Simulation summary

Crystal; Case; Method; Remark; Result
SbBr3 adsorbed on α-cristobalite SiO2(101) with 4.9 single silanols per nm²; coverage 0.61 per nm², intact; HSE06-D3//r2SCAN+rVV10; the same calculation in r2SCAN+rVV10 missed its lab check; binding energy to the surface (negative if bound) -0.89 eV
Cr(CO)6 on 1 ML H-capped Si(111) (one H atop each top Si); molecular adsorbate, areal density 0.87 nm⁻²; HSE06-D3//r2SCAN+rVV10; not checked against measurements; binding energy to the surface (negative if bound) -0.40 eV
(2,4-dimethylpentadienyl)(ethylcyclopentadienyl)ruthenium adsorbed on β-Si3N4(0001) with 6.0 F and 6.0 NH per nm²; coverage 0.67 per nm², intact; rev-vdW-DF2//r2SCAN+rVV10; not checked against measurements; binding energy to the surface (negative if bound) -0.54 eV
MoO2Br adsorbed on Mo(110) precovered with 10.7 O per nm²; 1.12 nm² cell; rev-vdW-DF2; "this method missed its lab check on clean surfaces; the layer rearranges into a higher form than its reference, and a lower one may exist; the layer has a lower arrangement that the search missed"; ΔE_ads (negative for stable adsorption) -3.95 eV
N2H4 adsorbed on Ru(10-11); -; optB88-vdW//rev-vdW-DF2; the same calculation in rev-vdW-DF2 missed its lab check; "ΔE_ads (negative for stable adsorption) -1.80 eV; formation energy (reference species: NH3(g), H2(g)) 0.09 eV"
AlCl3 adsorbed on a bare AlN(10-10) slab; molecular adsorbate, areal density 1.08 nm⁻²; RPA@PBEsol//r2SCAN+rVV10; "not checked against measurements; counts from the monomer, though the vapour can be largely dimers; at best metastable, as a reacted form is lower in r2SCAN+rVV10"; binding energy to the surface (negative if bound) -3.81 eV
TiBr4 adsorbed on bare α-Al2O3(0001); coverage 0.73 per nm², intact; ωB97M-V//r2SCAN+rVV10; "not checked against measurements; partly dissociated, with a bond stretched by over 18%"; binding energy to the surface (negative if bound) -3.38 eV
atomic F adsorbed on a free monolayer of MoS2, with one top S in 16 missing; coverage of 0.72 nm⁻²; ωB97M-V//r2SCAN+rVV10; not checked against measurements; "binding energy to the surface (negative if bound) -4.75 eV; E_ads (vs. ½ F2) -3.93 eV"
Ti(OiPr)4 adsorbed on TiN(111), with a full layer of O in the places of the next N; coverage 0.68 per nm², intact; r2SCAN+rVV10; "not checked against measurements; an idealized termination; a bond of the surface opens"; binding energy to the surface (negative if bound) -2.09 eV
SiMeCl3 adsorbed on bare NiAl(110); coverage 1.08 per nm², intact; vdW-DF2; "the same calculation in r2SCAN+rVV10 missed its lab check; at best metastable, as a reacted form is lower in r2SCAN+rVV10"; binding energy to the surface (negative if bound) -0.36 eV
NH3/Rh(111) adsorption system; -; r2SCAN+rVV10//rev-vdW-DF2; "the same calculation in rev-vdW-DF2 missed its lab check; the slab's lower magnetic state isn't used"; ΔE_ads (negative for stable adsorption) -1.26 eV
chd adsorbed on Cu(111); chd: 1,3-cyclohexadiene; rev-vdW-DF2; this method missed its lab check; "ΔE_ads (negative for stable adsorption) -0.69 eV; formation energy (reference species: CH4(g), H2(g)) 5.86 eV"
SiCl4 on 1 ML Cl-capped Ge(111) (one Cl atop each top Ge); molecular adsorbate, areal density 0.80 nm⁻²; RPBE-D3//r2SCAN+rVV10; not checked against measurements; binding energy to the surface (negative if bound) -0.26 eV
SiH2(NEt2)2 adsorbed on bare bixbyite Y2O3(111); coverage 0.52 per nm², intact; HSE06-D3//r2SCAN+rVV10; not checked against measurements; binding energy to the surface (negative if bound) -2.70 eV
SiH(NMe2)3 adsorbed on bare amorphous InGaZnO4; coverage 0.86 per nm², intact; r2SCAN+rVV10; "not checked against measurements; one small patch, and a learned potential made the glass; at best metastable, as a reacted form is lower in r2SCAN+rVV10; a bond of the surface opens"; binding energy to the surface (negative if bound) -2.84 eV
CH3CH(CH3)NCH2 adsorbate on the Ni/Si-terminated NiSi(111) facet; -; r2SCAN+rVV10//rev-vdW-DF2; the same calculation in rev-vdW-DF2 missed its lab check; "ΔE_ads (negative for stable adsorption) -2.82 eV; E_f [CH4(g)/NH3(g)/H2(g) reference] 1.89 eV"